Computed values

formula  symmetry  system  theory  remark  result
Ni2Ag2In5Bi  P3m1, no. 156  +3% biaxial strain parallel to (0001)  r²SCAN+rVV10  -  atomic volume 21 A^3/atom
Heusler Ni2CuSn  -  +3% shear deformation between [110] and [001]  HSE06  -  density of states N(E) averaged over approximately E_F ± 0.2 eV 0.368 states/eV per atom; avg. Fermi velocity v_F 9.066 10⁵ m/s; strain energy 3.539 meV atom⁻¹; σ_shear 2.932 GPa
CuMn2InTe4  I-42m, no. 121  -  HSE06  -  heat of formation -0.6 eV/atom
FeCu2  Fmmm, no. 69  +1.5% biaxial strain parallel to (001)  PBEsol  not the ground state  atomic volume 11 A^3/atom
BeHg2Zn2Se5  R3m, no. 160  -  MS0  doubtful: it includes the strain energy of another functional's geometry  heat of formation -0.5 eV/atom
ordered Ta0.75Nb0.25  Cmcm, no. 63  -  r2SCAN  -  length of lattice vector a 6.629 Å; cell length b 9.336 Å; cell length c 4.675 Å; ρ 14.60 g/cm^3; mean NN distance 2.848 Å; minimum distance from Ta to its nearest neighbors 2.847 Å
ordered Al0.5Ga0.5NbO4  Cm, no. 8  +1% uniaxial deformation along [001]  PBEsol  doubtful  m_e* 1.39 m₀
Sr3Zn2Sn2  Immm, no. 71  -  BEEF-vdW  -  atomic volume 32 A^3/atom
Ag2MnSnS4  I-4, no. 82  -  HSE06  -  directional harmonic mean hole mass ⟨1/m_h*⟩⁻¹ 0.743 m₀; highest spin magnetic moment among all atomic sites 4.466 μ_B
WPtS3Se  Pm  -  rev-vdW-DF2  -  atomic volume 20 A^3/atom
Nb2VW  P4/mmm, no. 123  -  HSE12s  without LO-TO splitting  top zone-centre optical mode 267 cm-1
CoSnF6  I4/m, no. 87  AFM, alternating (110) planes  r2SCAN  -  highest spin magnetic moment among all atomic sites 2.702 μ_B